Simulation summary

With MACE-MPA-0 (machine-learned potential), we obtain for LaBi2O4I (space group P4/mmm) a formation enthalpy of -2.07 eV atom⁻¹.
Calculations on In3GaAs2Sb2 (space group No. 25) with PET-OMat-S (machine-learned potential) yield a formation enthalpy of -0.16 eV atom⁻¹.
Calculations on HfZrVTe6 (space group No. 8) with rVV10 yield a formation enthalpy of -0.59 eV atom⁻¹.
Calculations on Hf2VS5Te (space group No. 156) with DFT (LDA) (remark: doubtful: it includes the strain energy of another functional's geometry) yield a formation enthalpy of -1.23 eV atom⁻¹.
Calculations on Hg3MgSTe3 (space group No. 160) with DFT (LDA) yield a formation enthalpy of -0.33 eV atom⁻¹.
With SevenNet-l3i5 (machine-learned potential), we obtain for LaNiAl (space group No. 12) a formation enthalpy of -0.55 eV atom⁻¹.
With DFT-PBEsol, we obtain for Be2Cd3Se4Te (space group No. 44) a formation enthalpy of -0.51 eV atom⁻¹.
With RPA@r²SCAN, we obtain for IrTi7 (space group No. 225) a formation enthalpy of -0.10 eV atom⁻¹.